## Ni3In2Ga in P-6m2
DFT (PBEsol) results
magnetic moment: 0.00 μB/atom

## trigonal Hf₂N₂Te in P-3m1
DFT (r2SCAN) results
G-modulus: 78 GPa
Young's modulus E: 199 GPa

## monoclinic Be₂SiS₄ in P2₁
hybrid DFT (HSE06) results
calculated energy band gap: 3.78 eV

## Ag5Ta3F20 in Cmm2
a calculation of effective masses (r2SCAN on HSE06's structure, without spin-orbit coupling) results
energy separation between the CBM and the opposite-spin conduction band edge: 0.00 eV
interband spacing to the next-higher band at the electron band edge: 0.29 eV
minimum energy spacing between the highest and second-highest valence bands near the band edge: 0.00 eV
effective hole mass mh* along the direction of smallest mass: 1.97 m0
energy separation between the VBM and the opposite-spin valence band edge: 0.00 eV
splitting between the top two valence bands at the VBM: 0.01 eV

## tetragonal TiMoRuTe in P4/nmm
DFT (r2SCAN) results
ρ: 9.72 g/cm3
decomposition energy ΔEd (compound minus competing phases): 431 meV atom⁻¹
energy of cohesion: 4.85 eV/atom
electronic density of states at the Fermi level N(EF): 0.16 per eV per atom

## tetragonal ZrNb₁₃N in P4/mmm, (107) surface
DFT (r2SCAN) results
surface energy per unit area: 2.30 J/m²

## Li5RhN4 in P4/m
DFT (r2SCAN) results
G-modulus: 82 GPa
Young's modulus E: 194 GPa

## cubic Sc₃MgC in Pm-3m
DFT (r2SCAN) results
average volume per atom: 19.6 Å^3/atom